Computed values

We ran PBEsol on InAg₂Sr (F-43m, no. 216) (remark: doubtful) and found that its mean Fermi velocity is 6.089 10⁵ m/s.
We ran TM on CuInSb₂ (Cmmm, no. 65) (remark: doubtful) and found that its mean Fermi velocity is 8.481 10⁵ m/s.
We ran LDA on HfTaInAl (P4mm) (remark: doubtful) and found that its mean Fermi velocity is 4.124 10⁵ m/s.
We ran r2SCAN on Ga₂CuRu (P4/mmm, no. 123) (in the RuIrGa₂ lattice) (remark: doubtful) and found that its mean Fermi velocity is 6.056 10⁵ m/s.
When Ta2RhCo (P4/mmm) is calculated with HSE06 (remark: doubtful), the mean Fermi velocity is 5.384 10⁵ m/s.
When GaRe₃ (Fm-3m, no. 225) (in the Mn₃Ga lattice) is calculated with PBEsol (remark: doubtful), the mean Fermi velocity is 4.191 10⁵ m/s.
When RhNiCuSn (F-43m) (on the lattice of RhNiCuGa) is calculated with PBEsol, the mean Fermi velocity is 4.963 10⁵ m/s.
We ran AM05 on AlSb (P6₃/mmc, no. 194) and found that its mean Fermi velocity is 8.568 10⁵ m/s and its energy relative to the zinc blende structure is 134.3 meV/atom.